First-principles data

Pt3PdFe (Cm) by HSE06 hybrid DFT → magnetic moment 1.0 μ_B/atom
Cu7Ag2 (C2/m), neutral V_Cu (next to 4 Ag and 7 Cu), Ag-rich limit, 27-atom supercell by MACE-MPA-0 (machine-learned potential) → E_f 0.8 eV